Simulation summary

Task: estimate the r²SCAN result for C3In3Mo4Ti2 (C2/c, No. 15).
Answer: resistivity times mean free path along worst axis 32.7 ×10⁻¹⁶ Ω m²

Task: estimate the r²SCAN result for AgCrS4Ti (Cm, No. 8).
Answer: elastic constant (C11) 68.2 GPa, elastic constant (C12) 34.3 GPa, elastic constant (C13) 47.9 GPa, elastic constant (C22) 143 GPa, elastic constant (C23) 41.0 GPa and elastic constant (C33) 107 GPa

Q: What does r²SCAN give for CdGaNd (P-62m, No. 189)?
A: The interband ε2 (0.5 eV) is 28, the interband ε2 (0.75 eV) is 38, the interband ε2 (1 eV) is 39, the interband ε2 (1.25 eV) is 36, the interband ε2 (1.5 eV) is 30 and the interband ε2 (2 eV) is 27.

Q: What does r²SCAN give for CNSc6Sn2 (P4/mmm, No. 123)?
A: The electrons per atom (filled shells, Sc 3d) is 1.8, the band centre from the Fermi level (filled shells, Sc 3d) is -2.52 eV, the electrons per atom (filled shells, Sn 5s) is 1.4, the band centre from the Fermi level (filled shells, Sn 5s) is -8.38 eV, the electrons per atom (filled shells, Sn 5p) is 3.4 and the band centre from the Fermi level (filled shells, Sn 5p) is -2.96 eV.

Q: What does r2SCAN+rVV10 give for Ba2S4Sn (Pna21, No. 33)?
A: The mean electron effective mass is 4.90 electron masses.

Q: What does r²SCAN give for F7Rb3Ta (Cm, No. 8)?
A: The net magnetic moment is 0.09 μB per atom.

Task: estimate the r²SCAN result for SiZr (Pnma, No. 62).
Answer: elastic constant (C44) 85.3 GPa, elastic constant (C55) 96.0 GPa and elastic constant (C66) 141 GPa

Task: estimate the r2SCAN+rVV10 result for GeKSe4Y (P21, No. 4).
Answer: formation energy -1.31 eV per atom

Task: estimate the r²SCAN result for Pb3TeZr5 (P63/mcm, No. 193).
Answer: mean Bader charge (Zr) 1.12 e, mean Bader charge (Pb) -1.49 e and mean Bader charge (Te) -1.13 e

Task: estimate the r2SCAN+U shifted to the HSE06 gap result for HLiMnO7P2 (P-1, No. 2).
Answer: onset of direct absorption at 1 per μm 6.37 eV, computed onset above band gap 0.92 eV, onset of direct absorption at 10 per μm 8.31 eV, direct absorption at 589 nm 0.00 per μm and efficiency of an ideal solar cell 0.5 μm thick by direct absorption 0.0 %

Q: What does r²SCAN give for In3Rh2Zr2 (C2/m, No. 12)?
A: The field gradient Vzz (Zr) is 2.95 ×10²¹ V/m², the field gradient's asymmetry (Zr) is 0.90, the quadrupole coupling size (Zr) is 12.6 MHz, the highest NQR line (Zr) is 3.38 MHz, the field gradient Vzz (Rh) is 5.11 ×10²¹ V/m² and the field gradient's asymmetry (Rh) is 0.66.

Q: What does r²SCAN give for Mg5Al2Sn (I4/mcm)?
A: The wavelength (dip in reflectance) is 570 nm and the reflectance (dip in reflectance) is 75 %.

Task: estimate the r²SCAN result for FeNi2GaN (P4/mmm).
Answer: mean interband ε2 from 800 to 2500 nm 26

Task: estimate the r²SCAN result for LaNiPtAl (R3m).
Answer: electrons per atom (filled shells, Pt 5d) 9.0, band centre from the Fermi level (filled shells, Pt 5d) -3.92 eV, electrons per atom (filled shells, Al 3p) 2.2 and band centre from the Fermi level (filled shells, Al 3p) -3.18 eV

Q: What does r2SCAN + SOC give for Na2Mn2(C2O4)(SO3)2·2H2O (C2/c)?
A: The magnetic anisotropy constant is 0.028 MJ/m³ and the magnetic anisotropy energy is 0.024 meV per magnetic atom.

Task: estimate the r2SCAN+rVV10 result for Rb2Np2SnSe6 (C2/m).
Answer: largest spin moment within a sphere 3.08 μB

Task: estimate the r2SCAN shifted to the HSE06 gap result for AsLiO4Rb2 (Cmc21, No. 36).
Answer: onset of direct absorption at 1 per μm 6.39 eV, computed onset above band gap 0.71 eV, onset of direct absorption at 10 per μm 6.90 eV, direct absorption at 589 nm 0.00 per μm and efficiency of an ideal solar cell 0.5 μm thick by direct absorption 0.0 %

Q: What does r2SCAN+U give for PbCu2(SeO3)2Br2 (Cmcm)?
A: The mean Bader basin volume (Pb) is 23.4 Å³, the mean Bader basin volume (Cu) is 10.6 Å³, the mean Bader basin volume (Se) is 15.6 Å³, the mean Bader basin volume (Br) is 36.4 Å³ and the mean Bader basin volume (O) is 13.4 Å³.

Task: estimate the r2SCAN+rVV10 result for La3SSb2 (Fddd, No. 70).
Answer: plasma frequency 2.98 eV, rms Fermi velocity 5.67 ×10⁵ m/s, resistivity times mean free path 32.3 ×10⁻¹⁶ Ω m², lowest plasma frequency 2.69 eV, highest plasma frequency 3.17 eV and resistivity times mean free path along best axis 28.6 ×10⁻¹⁶ Ω m²

Task: estimate the r²SCAN result for NbP12Ru2 (C2/c, No. 15).
Answer: volume 15.6 Å³ per atom

Task: estimate the r²SCAN result for La2Ni3PdGa2 (P3m1).
Answer: states at the Fermi level 0.64 per eV per atom

Q: What does r²SCAN give for B2FeNb2 (P4/mbm, No. 127)?
A: The bulk modulus is 247 GPa.

Task: estimate the r²SCAN result for IrNi6Pt (P4/mmm, No. 123).
Answer: Curie temperature 739 K, mean field temperature 987 K, Curie Weiss temperature 936 K and magnon bandwidth 1230 meV

Q: What does r2SCAN+rVV10 give for C5H8IN3 (P21/c, No. 14)?
A: The electron mass (at 10° from a) is 2.5 m_e, the electron mass (at 10° from the normal to the ab plane) is 5.3 m_e and the electron mass (along b) is 24 m_e.

Task: estimate the r²SCAN result for As4BaBi6O20 (P-1, No. 2).
Answer: electron density of states mass 2.0 m_e, effective density of conduction states at 300 K 7e+19 per cm³, distance to the next conduction band 0.06 eV, hole mass 5.5 m_e, hole density of states mass 7.9 m_e and effective density of valence states at 300 K 5.6e+20 per cm³

Task: estimate the r2SCAN+rVV10 result for ClNSi (Pca21, No. 29).
Answer: formation energy -1.42 eV per atom

Q: What does r2SCAN+rVV10 give for C12H14I6N2 (P-1, No. 2)?
A: The electrons per atom (filled shells, C 2p) is 2.6, the band centre from the valence band top (filled shells, C 2p) is -5.95 eV, the electrons per atom (filled shells, H 1s) is 0.6, the band centre from the valence band top (filled shells, H 1s) is -6.49 eV, the electrons per atom (filled shells, N 2p) is 2.5 and the band centre from the valence band top (filled shells, N 2p) is -6.70 eV.

Q: What does r²SCAN give for Ru2CrSn (Fm-3m)?
A: The shear modulus is 128 GPa, the Young's modulus is 323 GPa, the Poisson ratio is 0.26, the density is 10.4 g/cm³, the hydrostatic bulk modulus is 220 GPa and the universal anisotropy index is 0.14.

Task: estimate the r2SCAN+rVV10 shifted to the HSE06 gap result for Pb2S6TbU (R3, No. 146).
Answer: refractive index at 589 nm (across c) 3.01 and refractive index at 589 nm (along c) 2.88

Q: What does r²SCAN give for KAuO2 (Pmmm)?
A: The mean Bader basin volume (K) is 17.1 Å³, the mean Bader basin volume (Au) is 19.0 Å³ and the mean Bader basin volume (O) is 13.7 Å³.

Q: What does r2SCAN + SOC give for Br3CsTl (R-3, No. 148)?
A: The valence spin splitting is 0.00 meV, the valence spin splitting coefficient α is 0.00 eV Å, the conduction spin splitting is 0.00 meV and the conduction spin splitting coefficient α is 0.00 eV Å.

Q: What does r²SCAN give for perovskite LaO3Y?
A: The gap slope with pressure is 9.6 meV/GPa, the computed gap slope with log volume is -1.37 eV, the computed least direct gap slope with log volume is -1.19 eV and the hydrostatic bulk modulus is 143 GPa.